Calculated properties

r2SCAN+rVV10 gives C₁₂H₁₂N₂O₂S (#2) an average Bader charge of C of 0.32 e, an average Bader charge of H of 0.11 e, an average Bader charge of O of -1.23 e, an average Bader charge of N of -1.31 e and an average Bader charge of S of -0.10 e.